First-principles data

- fluorinated monoclinic HfO2(-111) surface (18.3 F/nm²), C atom (bonded to 3 F and C) of intact adsorbed CF3COOH, adsorption density 0.76 nm⁻²: PBEsol ΔSCF on r²SCAN+rVV10 geometries (remark: its lab check passed, but had no case like this; the surface is metastable, as it has a lower form; a bond of the surface opens) C 1s binding energy (referenced to the vacuum level of the adsorbate-free surface, calibrated to one measured line) 298.76 eV
- hydroxylated (-111) face of monoclinic-phase ZrO2 bearing 4.5 bridging OH groups per square nanometer, C atom (bonded to H and 2 C; one of 4 alike) of intact adsorbed MgCp2, adsorption density 0.75 nm⁻²: r²SCAN ΔSCF on r²SCAN+rVV10 geometries (remark: its lab check passed, but had no case like this; partly dissociated, with a bond stretched by over 18%; a bond of the surface opens) C 1s binding energy (referenced to the vacuum level of the adsorbate-free surface, calibrated to one measured line) 287.86 eV
- (0001)-oriented wurtzite-phase ZnO, surface-hydroxylated to 5.6 bridging OH groups/nm², C atom (bonded to 3 H and N; one of 4 alike) of intact adsorbed SiMe2(NMe2)2, adsorption density 0.92 nm⁻²: HSE06 ΔSCF on r²SCAN+rVV10 geometries (remark: its lab check passed, but had no case like this; the slab has an unscreened polarization field; the slab's own field lowers the top's lines by roughly 0.2 eV against the substrate's; a bond of the surface opens) C 1s binding energy (referenced to the vacuum level of the adsorbate-free surface, calibrated to one measured line) 288.99 eV
- distorted form of the adsorbate-free c-TaN(100) surface, C atom (bonded to 3 H and Pt; C-Pt 2.12 Å) of intact adsorbed Pt(MeCp)Me3, adsorption density 0.65 nm⁻²: r²SCAN ΔSCF on r²SCAN+rVV10 geometries (remark: its lab check passed, but had no case like this; the thin slab distorts; the surface is metastable, as it has a lower form; partly dissociated, with a bond stretched by over 18%; the slab is probably too thin, so it may be 0.4 eV off) C 1s binding energy (referenced to the Fermi level, calibrated to one measured line) 283.89 eV
- clean Ta(110), C atom (in C2H2; bonded to H and C, and to 3 Ta of the surface; one of 2 alike) of reacted C2H4 (split into C2H2 (on Ta) and 2 × H (on Ta)), adsorption density 0.81 nm⁻²: RPBE ΔSCF on r²SCAN+rVV10 geometries (remark: other products may be lower) C 1s binding energy (referenced to the Fermi level, calibrated to one measured line) 283.49 eV
- clean Ru(0001), C atom (bonded to 3 H and C; one of 6 alike) of intact adsorbed 2,2,6,6-tetramethyl-3,5-heptanedione (enol), adsorption density 0.63 nm⁻²: r²SCAN ΔSCF on r²SCAN+rVV10 geometries (remark: its lab check passed, but had no case like this) C 1s binding energy (referenced to the Fermi level, calibrated to one measured line) 283.99 eV
- TiN(111) with a complete NH monolayer at the would-be N positions, C atom (in C4H10AlO; bonded to 3 H and Al) of the adsorbed product of the step N-H* + AlMe2(OiPr) → N-AlMe(OiPr)* + CH4, adsorption density 1.08 nm⁻²: r²SCAN ΔSCF on r²SCAN+rVV10 geometries (remark: its lab check passed, but had no case like this; an idealized termination; the product may have lower forms; the hole is probably overscreened in this small cell) C 1s binding energy (referenced to the Fermi level, calibrated to one measured line) 284.26 eV
- hydroxylated α-Al2O3(0001) surface with 15.3 bridging OH groups per nm², C atom (in a molecule with no bond to the surface; bonded to 3 H and C; one of 4 alike) of intact adsorbed SiH2(NEt2)2, adsorption density 0.73 nm⁻²: PBEsol ΔSCF on r²SCAN+rVV10 geometries (remark: its lab check passed, but had no case like this) C 1s binding energy (referenced to the vacuum level of the adsorbate-free surface, calibrated to one measured line) 289.22 eV
- bare Ge(100), with buckled dimers (p(2×2)), C atom (bonded to 3 H and N; one of 3 alike) of intact adsorbed NMe3, coverage 0.78 per nm²: r²SCAN ΔSCF on r²SCAN+rVV10 geometries C 1s binding energy (referenced to the vacuum level of the adsorbate-free surface, calibrated to one measured line) 290.96 eV
- clean Pt(111), C atom (in C5MoO5; bonded to O and Mo, and to Pt of the surface; one of 3 alike) of reacted Mo(CO)6 (split into C5MoO5 (on Pt) and CO (on Pt)), adsorption density 0.94 nm⁻²: r²SCAN ΔSCF on r²SCAN+rVV10 geometries (remark: its lab check passed, but had no case like this; other products may be lower) C 1s binding energy (referenced to the Fermi level, calibrated to one measured line) 285.31 eV
- clean Cu(111), C atom (bonded to O and 3 C) of intact adsorbed tBuOH, adsorption density 1.14 nm⁻²: RPBE ΔSCF on r²SCAN+rVV10 geometries (remark: its lab check passed, but had no case like this; the hole is probably overscreened in this small cell) C 1s binding energy (referenced to the Fermi level, calibrated to one measured line) 286.91 eV
- clean W(110), C atom (in C5H5; bonded to H and 2 C, and to W of the surface; C-C 1.47 to 1.48 Å, C-surface W 2.36 Å; one of 2 alike) of the adsorbed product of the step CoCp2 → Co(C5H5)* + C5H5*, adsorption density 0.88 nm⁻²: RPBE ΔSCF on r²SCAN+rVV10 geometries (remark: its lab check passed, but had no case like this; the product may have lower forms) C 1s binding energy (referenced to the Fermi level, calibrated to one measured line) 284.24 eV
- Si(100)-(2×1), with one OH and one H on each dimer, and every OH on the same side of the row, C atom (in a molecule with no bond to the surface; bonded to 3 H and Si; one of 6 alike) of intact adsorbed SiMe3(NHSiMe3), coverage 0.85 per nm²: PBEsol ΔSCF on r²SCAN+rVV10 geometries (remark: its lab check passed, but had no case like this; the surface is metastable, as it has a lower form) C 1s binding energy (referenced to the vacuum level of the adsorbate-free surface, calibrated to one measured line) 288.93 eV
- amorphous SiO2 with 4.1 OH per nm², C atom (in C4H10AlO; bonded to H, O and 2 C) of the adsorbed product of the step O-H* + AlMe2(OiPr) → O-AlMe(OiPr)* + CH4, coverage 0.69 per nm²: PBEsol ΔSCF on r²SCAN+rVV10 geometries (remark: its lab check passed, but had no case like this; one small patch, and a learned potential made the glass; the surface is metastable, as it has a lower form; the product may have lower forms) C 1s binding energy (referenced to the vacuum level of the adsorbate-free surface, calibrated to one measured line) 291.95 eV
- clean Mo(110), C atom (bonded to 3 H and Si) of intact adsorbed SiMeCl3, adsorption density 0.89 nm⁻²: PBEsol ΔSCF on r²SCAN+rVV10 geometries (remark: its lab check passed, but had no case like this; at best metastable, as a reacted form is lower) C 1s binding energy (referenced to the Fermi level, calibrated to one measured line) 284.92 eV
- bare Co(0001), C atom (bonded to 2 O and C) of intact adsorbed tBuCOOH, coverage 1.19 per nm²: r²SCAN ΔSCF on r²SCAN+rVV10 geometries (remark: its lab check passed, but had no case like this) C 1s binding energy (referenced to the Fermi level, calibrated to one measured line) 287.28 eV
- bare GaN(10-10), C atom (in C4H10AlO; bonded to 3 H and C; one of 2 alike) of reacted AlMe2(OiPr) (split into C4H10AlO (on Ga and N) and CH3 (on Ga)), coverage 1.01 per nm²: PBEsol ΔSCF on r²SCAN+rVV10 geometries (remark: its lab check passed, but had no case like this; other products may be lower) C 1s binding energy (referenced to the vacuum level of the adsorbate-free surface, calibrated to one measured line) 289.72 eV
- clean Ir(111), C atom (bonded to O and Co; one of 2 alike) of intact adsorbed dicobalt hexacarbonyl tert-butylacetylene, adsorption density 0.63 nm⁻²: RPBE ΔSCF on r²SCAN+rVV10 geometries (remark: its lab check passed, but had no case like this; partly dissociated, with a bond stretched by over 18%; at best metastable, as a reacted form is lower) C 1s binding energy (referenced to the Fermi level, calibrated to one measured line) 285.58 eV
- fluorinated anatase TiO2(101), with 5.2 terminal F and 5.2 bridging F per nm², C atom (bonded to O and 2 C; one of 2 alike) of intact adsorbed acetylacetone (enol), coverage 0.86 per nm²: r²SCAN ΔSCF on r²SCAN+rVV10 geometries (remark: its lab check passed, but had no case like this; a bond of the surface opens) C 1s binding energy (referenced to the vacuum level of the adsorbate-free surface, calibrated to one measured line) 294.10 eV
- bare Pd(111), C atom (in C2H5; bonded to 3 H and C; one of 2 alike) of reacted AlEt3 (split into C2H5Al (on Pd) and 2 × C2H5 (on Pd)), coverage 0.95 per nm²: PBEsol ΔSCF on r²SCAN+rVV10 geometries (remark: its lab check passed, but had no case like this; other products may be lower) C 1s binding energy (referenced to the Fermi level, calibrated to one measured line) 283.87 eV
- bare AlN(10-10), C atom (in C10H24N3W; bonded to 3 H and C; one of 6 alike) of reacted W(NtBu)2(NMe2)2 (split into C10H24N3W (on Al and N) and C2H6N (on Al)), coverage 0.59 per nm²: PBEsol ΔSCF on r²SCAN+rVV10 geometries (remark: its lab check passed, but had no case like this; other products may be lower) C 1s binding energy (referenced to the vacuum level of the adsorbate-free surface, calibrated to one measured line) 290.03 eV
- bare (11-20) face of 4H-SiC, C atom (in C2H5Zn; bonded to 2 H, C and Zn, and to Si of the surface) of reacted ZnEt2 (split into C2H5Zn (on C and Si) and C2H5 (on Si)), adsorption density 0.93 nm⁻²: r²SCAN ΔSCF on r²SCAN+rVV10 geometries (remark: its lab check passed, but had no case like this; other products may be lower) C 1s binding energy (referenced to the vacuum level of the adsorbate-free surface, calibrated to one measured line) 289.98 eV, carbon 1s core-electron binding energy shift (ΔCEBE) from the same level in the substrate 2.17 eV, initial-state component of the C 1s binding energy shift with respect to the substrate line 1.56 eV, final-state (screening) contribution to the C 1s binding energy shift from the substrate line 0.61 eV
- beta-Si3N4 (0001) (clean surface), C atom (bonded to 3 H and C; C-C 1.52 Å) of intact adsorbed Ru(EtCp)2, adsorption density 0.67 nm⁻²: HSE06 ΔSCF on r²SCAN+rVV10 geometries (remark: its lab check passed, but had no case like this; the surface is metastable, as it has a lower form; partly dissociated, with a bond stretched by over 18%) C 1s binding energy (referenced to the vacuum level of the adsorbate-free surface, calibrated to one measured line) 291.57 eV
- OH-terminated amorphous InGaZnO4 (6.9 OH nm⁻²), C atom (in C6H16HfN2; bonded to 3 H and C; 2.7 Å above the adsorbate-free surface's top heavy atom) of the adsorbed product of the step O-H* + O-Hf(NEtMe)3* → (O)2Hf(NEtMe)2* + HNEtMe (earlier: Hf(NEtMe)4 binds at O-H and loses NEtMe as HNEtMe), adsorption density 0.86 nm⁻²: HSE06 ΔSCF on r²SCAN+rVV10 geometries (remark: its lab check passed, but had no case like this; one small patch, and a learned potential made the glass; the surface is metastable, as it has a lower form; the product may have lower forms) C 1s binding energy (referenced to the vacuum level of the adsorbate-free surface, calibrated to one measured line) 290.43 eV